Calculated properties

Q: What does HSE06@PBE give for AlTe (space group C2/m, no. 12)?
A: The computed minimum direct band gap is 2.282 eV.

Q: What does r2SCAN give for Cd_{Sb} in Hf4AlC2Sb (space group P-6m2, no. 187) (1 of 4 replaced)?
A: The electronic density of states near the Fermi level (within about 0.4 eV) is 0.306 states/eV per atom.

Task: estimate the PBEsol result for As substituting for Ge in Mn2CoGe (space group P4/mmm) (1 in 8).
Answer: a-axis lattice constant 3.572 Å, c 3.618 Å, average distance from the dopant site to its 12 nearest neighbors 2.539 Å and ΔV/V (per-atom volumes) -0.098 %

Task: estimate the PBEsol result for Sc_{Pt} in isoferroplatinum (FePt3) (8.33% Sc substitution) (remark: not the ground state).
Answer: electronic density of states near the Fermi level (within about 0.4 eV) 0.947 states/eV per atom, spin polarisation near the Fermi level -47.49 %, total spin magnetic moment of the cell 15.69 Bohr magnetons and maximum local spin moment 3.147 Bohr magnetons

Q: What does PBEsol give for a neutral Y-on-Au antisite (8-fold site) in Y5RhAu4 (space group P4/mmm) (40-atom cell)?
A: The electronic density of states near the Fermi level (within about 0.4 eV) is 0.770 states/eV per atom.

Task: estimate the PBEsol result for Fe2Co3Pt5 (space group P4/mmm).
Answer: lowest ω_opt(Γ) (< 0 if imaginary) 47.27 cm⁻¹

Q: What does r2SCAN-L give for BaTeSeS (space group Pmm2, no. 25)?
A: The electronic density of states near the Fermi level (within about 0.4 eV) is 0.210 states/eV per atom.

Task: estimate the PBEsol result for Ti2W3C2N3 (space group P3m1, no. 156).
Answer: a-axis lattice constant 2.886 Å and c 13.91 Å